crystal; space group; case; theory; remark; result
TiRh2Ni; P4/mmm; Al substituting for Ni, 1 in 8; HSE06; -; D(E) averaged from about 0.4 eV below to about 0.4 eV above EF 0.585 states/eV per atom
Y6Rh2AlIn5Ge4; Amm2; -; HSE06; -; D(E) averaged from about 0.4 eV below to about 0.4 eV above EF 0.260 states/eV per atom
Ti3CN2; P21/m; Si substituting for C, 1 in 4; r²SCAN+D3(BJ)-ATM+SOC; -; D(E) averaged from about 0.4 eV below to about 0.4 eV above EF 0.371 states/eV per atom
Mg3Y2Cu; R-3m; -; WC; -; D(E) averaged from about 0.4 eV below to about 0.4 eV above EF 0.958 states/eV per atom
Zr6PdSn2; P31m; neutral tin interstitial, supercell of 27 atoms; r²SCAN; -; D(E) averaged from about 0.4 eV below to about 0.4 eV above EF 0.755 states/eV per atom
ZrTiMoCu; F-43m; neutral titanium-on-molybdenum antisite defect, supercell of 32 atoms; BEEF-vdW; -; D(E) averaged from about 0.4 eV below to about 0.4 eV above EF 0.874 states/eV per atom
Mo5Cr4; I4/mmm; neutral vacancy on the chromium sublattice, supercell of 27 atoms; LDA; doubtful; D(E) averaged from about 0.4 eV below to about 0.4 eV above EF 0.850 states/eV per atom
Ca2MgAg4Al3; P-4m2; manganese incorporated on the magnesium sublattice, 1 in every 4 substituted; r²SCAN+rVV10; -; "D(E) averaged from about 0.4 eV below to about 0.4 eV above EF 0.482 states/eV per atom; spin polarization P close to the Fermi level -1.90 %; total spin magnetic moment of the cell 4.073 μ_B; largest local spin magnetic moment μ_spin 4.285 μ_B"
Ru5Rh3Co4; P3m1; platinum incorporated on the rhodium sublattice (site 3 of 3), dopant: Pt, 11.1%; PBEsol; -; "D(E) averaged from about 0.4 eV below to about 0.4 eV above EF 1.078 states/eV per atom; spin polarization P close to the Fermi level -9.78 %; total spin magnetic moment of the cell 17.8 μ_B; largest local spin magnetic moment μ_spin 1.747 μ_B"
MnAuSe4; P2/m; cadmium incorporated on the manganese sublattice, dopant: Cd, 12.5%; LDA; -; "D(E) averaged from about 0.4 eV below to about 0.4 eV above EF 0.419 states/eV per atom; spin polarization P close to the Fermi level -40.10 %; total spin magnetic moment of the cell 14.78 μ_B; largest local spin magnetic moment μ_spin 2.323 μ_B"
Ru5Co; P-3m1; copper incorporated on the cobalt sublattice, dopant: Cu, 12.5%; r²SCAN; -; "D(E) averaged from about 0.4 eV below to about 0.4 eV above EF 0.843 states/eV per atom; spin polarization P close to the Fermi level -5.93 %; total spin magnetic moment of the cell 11.9 μ_B; largest local spin magnetic moment μ_spin 1.903 μ_B"
Sn6SiGe3; Imm2; -; PBEsol; -; "D(E) averaged from about 0.4 eV below to about 0.4 eV above EF 0.138 states/eV per atom; G_Hill 25.84 GPa; aggregate Young's modulus Y (VRH) 66.21 GPa; highest Gamma-point phonon wavenumber of the calculated cell 321.2 cm-1; mixing energy relative to Sn3Si2 and Sn3Ge2 in the Imma structure 2.757 meV/atom; Poisson's ratio (Voigt–Reuss–Hill average) 0.281"
Pd3Tl2Se2; R-3m; -; LDA; -; D(E) averaged from about 0.4 eV below to about 0.4 eV above EF 0.540 states/eV per atom
Ni6InSb; P4/mmm; -; PBEsol; doubtful: the average over energy may be far from the value at the Fermi level itself, and can even change the other way; D(E) averaged from about 0.4 eV below to about 0.4 eV above EF 0.860 states/eV per atom
HfTiSe3Te; P3m1; -; v2-sregTM; doubtful; D(E) averaged from about 0.4 eV below to about 0.4 eV above EF 0.373 states/eV per atom
3R-niobium(IV) selenide; -; tantalum incorporated on the niobium sublattice, dopant: Ta, 14.3%; r²SCAN; doubtful: the cells may differ in a second way, such as a distortion that only some of them made, so their differences needn't come from the stated change; D(E) averaged from about 0.4 eV below to about 0.4 eV above EF 0.656 states/eV per atom
Rh4CuAl3; Pmmm; -; r²SCAN; -; D(E) averaged from about 0.4 eV below to about 0.4 eV above EF 0.387 states/eV per atom
Mg6ZnAl; C2/m; neutral Mg-on-Al antisite, 32-atom cell; PBEsol; -; D(E) averaged from about 0.4 eV below to about 0.4 eV above EF 0.395 states/eV per atom
Ta2W2SSe7; Pm; neutral copper interstitial, supercell of 24 atoms; r²SCAN+rVV10; -; D(E) averaged from about 0.4 eV below to about 0.4 eV above EF 0.377 states/eV per atom
Sn2Si5C4Ge3; P1; neutral vacancy on the silicon sublattice (site 2 of 5), supercell of 28 atoms; LAK; -; D(E) averaged from about 0.4 eV below to about 0.4 eV above EF 0.101 states/eV per atom
Ga3BN2P2; P3m1; neutral vacancy on the boron sublattice, supercell of 32 atoms; r²SCAN; -; D(E) averaged from about 0.4 eV below to about 0.4 eV above EF 0.116 states/eV per atom
Sc3NiAu2; P4/mmm; Cd substituting for Au, 1 in 8; r²SCAN; -; D(E) averaged from about 0.4 eV below to about 0.4 eV above EF 0.702 states/eV per atom
Ta3GeN; Cmcm; -; r²SCAN; -; D(E) averaged from about 0.4 eV below to about 0.4 eV above EF 0.399 states/eV per atom
Hf2N; Pnnm; neutral H interstitial, 24-atom cell; BEEF-vdW; -; D(E) averaged from about 0.4 eV below to about 0.4 eV above EF 0.423 states/eV per atom
Sc6PtTe2; P31m; neutral Sc interstitial, 27-atom cell; HSE06; -; D(E) averaged from about 0.4 eV below to about 0.4 eV above EF 0.638 states/eV per atom
Pd8Zn2As; Immm; neutral Zn vacancy, 33-atom cell; HSE12; -; D(E) averaged from about 0.4 eV below to about 0.4 eV above EF 0.256 states/eV per atom
GaAl6P3As4; P-1; -; rSCAN; -; D(E) averaged from about 0.4 eV below to about 0.4 eV above EF 0.332 states/eV per atom
Pd3PtZn2; P4/mmm; -; HSE06; -; D(E) averaged from about 0.4 eV below to about 0.4 eV above EF 0.341 states/eV per atom
Ba11CaSi24; R-3m; -; mBEEF; -; D(E) averaged from about 0.4 eV below to about 0.4 eV above EF 0.510 states/eV per atom
SnPt3Se8; P-3m1; P substituting for Se (site 1 of 4), 1 in 32; rVV10; -; D(E) averaged from about 0.4 eV below to about 0.4 eV above EF 0.241 states/eV per atom
In8N5As3; P3m1; lead incorporated on the indium sublattice (site 2 of 8), 1 in every 24 substituted; r²SCAN; -; D(E) averaged from about 0.4 eV below to about 0.4 eV above EF 0.131 states/eV per atom
PdNiAuIn2; P3m1; -; r²SCAN+rVV10; -; D(E) averaged from about 0.4 eV below to about 0.4 eV above EF 0.438 states/eV per atom